Calculations on B4N2AsP in R3m (1:1 superlattice) with DFT-r2SCAN yield a DOS near EF (about ±0.4 eV) of 0.046 states/eV per atom.

With revPBE, we obtain for TiHfGe2Si2 in P2 (2:2 superlattice) a ΔEf of -0.4 eV/atom.

With DFT-PBE, we obtain for Y2AgRbF8 in P2/m (1:1 superlattice) (remark: doubtful: it includes the strain energy of another functional's geometry) a ΔEf of -3.4 eV/atom.

Calculations on a sheet of GaSe (two layers, turned 180°, Se over a hollow) with DFT-HSE06 yield a calculated minimum direct band gap of 2.351 eV.

Calculations on Nb2VTaC2N2 in Pm (2:2 superlattice) with MACE-MPA-0 (machine-learned potential) yield a V/N of 11 Å3/atom.

With DFT-r2SCAN, we obtain for WMoNb2S2Se6 in Pm (2:2 superlattice) a DOS near EF (about ±0.4 eV) of 0.406 states/eV per atom.

With DFT-r2SCAN, we obtain for CsRbCu2S4 in Amm2 (1 + 1 superlattice) a mass density of 2.910 g/cm3, an average nearest-neighbor distance ⟨dNN⟩ of 2.510 Å, an a-axis lattice constant of 6.641 Å, a b-axis length of 6.028 Å, a unit-cell parameter c of 13.51 Å and an average nearest-neighbor distance around Cs (CN = 8) of 3.584 Å.

Calculations on SnCoCuMn2Ge in P-6m2 (1:1 superlattice) with PET-OMat-S (machine-learned potential) yield a ΔEf of 0.0 eV/atom.

Calculations on SiGeO4 in Cmmm (1 + 1 superlattice) with DFT-PBE yield an average nearest-neighbor distance around Si (CN = 6) of 1.813 Å.

With PBE0@PBE, we obtain for cubic perovskite caesium cadmium fluoride a calculated VBM–CBM gap of 6.2 eV.

With MACE-MPA-0 (machine-learned potential), we obtain for magnesium germanium diphosphide in I-42d a V/N of 22 Å3/atom.

Calculations on metallic lead in Fm-3m with DFT-PBEsol (remark: doubtful) yield a DOS near EF (about ±0.4 eV) of 0.504 states/eV per atom.